PW6B95-D3(BJ)//ωB97X-D3(BJ) run on reactant-side complex (gas-phase protolysis, Hf(NH2)3F + NH3 → Hf(NH2)4 + HF), S = 0 (remark: not checked against measurements) finished: enthalpy at 298 K with respect to the infinitely separated reactants = -58.9 kJ mol⁻¹
ωB97M-V//ωB97X-D3(BJ) run on reactant complex of the gas-phase abstraction Al(CH3CH(CH3)O)(CH3)2 + Br → Al(CH3CH(CH3)O)(CH2)(CH3) + HBr, spin-1/2 state (remark: not checked against measurements) finished: enthalpy at 298 K with respect to the infinitely separated reactants = -114.9 kJ mol⁻¹
r²SCAN-D4//ωB97X-D3(BJ) run on the reactant complex of the gas-phase ligand exchange MoO2(acac)2 + BH3 → MoH(O)2(acac) + BH2OC(CH3)(CHC(CH3)(O)), singlet; acac: acetylacetonate (remark: not checked against measurements) finished: enthalpy at 298 K with respect to the infinitely separated reactants = -98.0 kJ mol⁻¹
PW6B95-D3(BJ)//ωB97X-D3(BJ) run on intermediate of the gas-phase ligand exchange Sc(N(CH3)2)3 + Al(CH3)3 → Sc(N(CH3)2)2(CH3) + Al(N(CH3)2)(CH3)2, singlet state, after bond formation but before bond cleavage (remark: not checked against measurements) finished: enthalpy at 298 K with respect to the infinitely separated reactants = -195.3 kJ mol⁻¹
PW6B95-D3(BJ)//ωB97X-D3(BJ) run on reactant-side complex (gas-phase protolysis, RhCl2I + HI → RhClI2 + HCl), S = 1 (remark: not checked against measurements) finished: enthalpy at 298 K with respect to the infinitely separated reactants = -55.2 kJ mol⁻¹
r²SCAN-D4//ωB97X-D3(BJ) run on reactant complex of the gas-phase abstraction MoHCp(CO)3 + NH2 → MoCp(CO)3 + NH3, spin-1/2 state (remark: not checked against measurements) finished: enthalpy at 298 K with respect to the infinitely separated reactants = -11.8 kJ mol⁻¹
PBE0-D3(BJ)//ωB97X-D3(BJ) run on an intermediate of the gas-phase ligand exchange SnH2Cl2 + AlH3 → SnH3Cl + AlH2Cl, singlet, with both the old and the new bonds (remark: not checked against measurements) finished: enthalpy at 298 K with respect to the infinitely separated reactants = -66.2 kJ mol⁻¹
PW6B95-D3(BJ)//ωB97X-D3(BJ) run on product complex of the gas-phase protolysis MoHCp(CO)3 + HI → MoHI(CO)3 + CpH, S = 0 (remark: not checked against measurements) finished: enthalpy at 298 K with respect to the infinitely separated reactants = 26.9 kJ mol⁻¹
PW6B95-D3(BJ)//ωB97X-D3(BJ) run on reactant complex of the gas-phase protolysis MoHCp(CO)3 + HCOOH → Mo(HCOO)Cp(CO)3 + H2, S = 0 (remark: not checked against measurements) finished: enthalpy at 298 K with respect to the infinitely separated reactants = -19.1 kJ mol⁻¹
PBE0-D3(BJ)//ωB97X-D3(BJ) run on the reactant complex of the gas-phase abstraction TiI4 + GeH3 → TiI3 + GeH3I, doublet (remark: not checked against measurements) finished: enthalpy at 298 K with respect to the infinitely separated reactants = -8.4 kJ mol⁻¹
PW6B95-D3(BJ)//ωB97X-D3(BJ) (ωB97X-V for some structures) run on intermediate in the gas-phase formation of WH2(O)F2 and BH2F from WH(O)F3 and BH3 via ligand exchange, singlet state, after bond formation but before bond cleavage (remark: not checked against measurements) finished: enthalpy at 298 K with respect to the infinitely separated reactants = -64.6 kJ mol⁻¹